HSE06 gives monoclinic ordered PbCdSn2Te3.5S0.5 in Cm (remark: doubtful: it includes the strain energy of another functional's geometry) an alloy formation enthalpy from the Imma parent compounds PbCdSn2Te4 and PbCdSn2S4 of 9.230 meV per atom.